DFT results

Compound	Symmetry	System	Functional	Remark	Result
MnCo3Al2	P-3m1	Si incorporated on the Al sublattice (site 3 of 3), 1/12 substitution	r²SCAN	-	near-Fermi-level density of states (DOS, window half-width ≈ 0.4 eV) 0.509 states/eV per atom; spin polarization near the Fermi level 34.82 %; net spin magnetization integrated over the cell 28 μB; largest on-site spin moment 3.184 μB
Y4PtGa3	Cm	-	HISS	-	near-Fermi-level density of states (DOS, window half-width ≈ 0.4 eV) 0.499 states/eV per atom
TaSnSe2	P63/mmc	-	r²SCAN	doubtful	near-Fermi-level density of states (DOS, window half-width ≈ 0.4 eV) 0.385 states/eV per atom
Ta3W2Mo4	P-3m1	neutral W vacancy, 36 atoms/cell	HSE06	-	near-Fermi-level density of states (DOS, window half-width ≈ 0.4 eV) 0.519 states/eV per atom
TaCoTe2	P2_1/c	-	rVV10	-	near-Fermi-level density of states (DOS, window half-width ≈ 0.4 eV) 0.779 states/eV per atom
RuB2	Pmmn	P substituting for B, 1 in 16	HSE06	-	near-Fermi-level density of states (DOS, window half-width ≈ 0.4 eV) 0.190 states/eV per atom
V3W5	Im-3m	-	r²SCAN	-	near-Fermi-level density of states (DOS, window half-width ≈ 0.4 eV) 0.640 states/eV per atom
YIrSi	Pnma	-	PBEsol	-	near-Fermi-level density of states (DOS, window half-width ≈ 0.4 eV) 0.438 states/eV per atom
anti-ThCr2Si2-type La2BiO2	-	H incorporated on the O sublattice, 1/10 substitution	HSE06	doubtful: the cells may differ in a second way, such as a distortion that only some of them made, so their differences needn't come from the stated change	near-Fermi-level density of states (DOS, window half-width ≈ 0.4 eV) 0.112 states/eV per atom
ordered Mg0.2Cd0.4Hg0.4O	C2/m	-	r²SCAN	-	near-Fermi-level density of states (DOS, window half-width ≈ 0.4 eV) 0.108 states/eV per atom
Zr2Ta2MoC5	Imm2	Se incorporated on the C sublattice (site 2 of 5), 1/15 substitution	HSE12	-	near-Fermi-level density of states (DOS, window half-width ≈ 0.4 eV) 0.228 states/eV per atom
TiAlCu6	Pmm2	-	r²SCAN	-	near-Fermi-level density of states (DOS, window half-width ≈ 0.4 eV) 0.430 states/eV per atom; alloy formation enthalpy from the Pmmn parent compounds TiCu3 and AlCu3 28.69 meV atom⁻¹
Ag6ZnGa	P4/mmm	-	GAM	-	near-Fermi-level density of states (DOS, window half-width ≈ 0.4 eV) 0.277 states/eV per atom
NbMnNiAl	F-43m	-	HSE12	-	near-Fermi-level density of states (DOS, window half-width ≈ 0.4 eV) 0.477 states/eV per atom
ordered TaW1.5Mo1.5	Pmm2	Ti incorporated on the Mo sublattice (next to 4 Mo, 2 Ta and 2 W), 1/12 substitution	HSE06	-	near-Fermi-level density of states (DOS, window half-width ≈ 0.4 eV) 0.423 states/eV per atom
YCu3Al2	P6/mmm	neutral Y-on-Al antisite, 54-atom cell	r²SCAN	-	near-Fermi-level density of states (DOS, window half-width ≈ 0.4 eV) 0.400 states/eV per atom